orthorhombic CdZn₂STe₂ (010) surface (#44), 12.8 Å film by DFT-HSE06 => calculated smallest direct gap 1.877 eV
tetragonal Zr₄NS (110) surface (#109), 8.4 Å film by DFT-r2SCAN => surface energy 1.88 J/m2
tetragonal Zr₂NbSi₂ (#127) by DFT-r2SCAN => volume 17.8 Å³/atom
Pd₂AuBi, (110)-oriented film, about 9 Å thick, with Pt for the outermost Au by HSE12s => work function 4.72 eV